Compound & Space group & Case & Method & Remark & Surface energy [J/m2] \\
\hline
dimolybdenum phosphide (Mo2P) & No. 62 & (0 1 2) face & r2SCAN & - & 1.95 \\
Sc3WRe5 & No. 74 & (0 1 0) face & r2SCAN & - & 2.88 \\
Hf3Pt2CuInSn2 & No. 44 & (1 0 0) face & r2SCAN & - & 1.95 \\
KTlCS3 & No. 9 & (1 1 -1) face & r2SCAN+rVV10 & - & 0.24 \\
TlBi15O8F32 & P1 & (01-1) surface & r2SCAN+rVV10 & - & 0.55 \\
AgSnF6 & P-1 & (110) surface & r2SCAN & - & 0.19 \\
Rh2Bi & No. 194 & (10-11) face & r2SCAN+rVV10 & perhaps lowered by a distortion & 1.31 \\
ordered CsGa0.5Al0.5Te2 & No. 5 & (0 1 0) face & r2SCAN & - & 0.09 \\
InSb2Se3S3 & No. 10 & (0 0 1) face & r2SCAN+rVV10 & - & 0.15 \\
Y3SiN4F & I4/mcm & (100) surface & r2SCAN & - & 1.73 \\
NbW2B & Cmcm & (150) surface & PBEsol & - & 3.78 \\
ScTiCo2Si2 & No. 14 & (1 1 -1) face & r2SCAN & - & 2.10 \\
ThCoGe2 & No. 63 & (1 1 0) face, NSP calculation & r2SCAN & - & 1.43 \\
Sc2HfN3 & P-3m1 & (10-13) surface & r2SCAN+rVV10 & - & 2.22 \\
SrTa2N2 & No. 166 & (01-15) face & r2SCAN & - & 1.12 \\
Sc3ZrC2NHF & No. 160 & (0001) face & r2SCAN & - & 0.28 \\